Simulation summary

Ti3SiC, slab cut parallel to the (001) plane, ~12 Å thick, indexed on the ordered crystal's axes by optB88-vdW -> D(E) averaged from about 0.2 eV below to about 0.2 eV above EF 0.858 states/eV per atom
AgInTiS3, (010) film, about 8 Å thick (on the ordered crystal's own axes), with Tl for the outermost In by vdW-DF3-opt1 -> D(E) averaged from about 0.2 eV below to about 0.2 eV above EF 0.157 states/eV per atom